{"compound": "triclinic CaGe₂O₅", "method": "DFT-PBE", "energy of formation [eV/atom]": -2.08}
{"compound": "H16As3PF4", "space_group": "Cm", "method": "PBE+D3(BJ)", "energy of formation [eV/atom]": -0.43}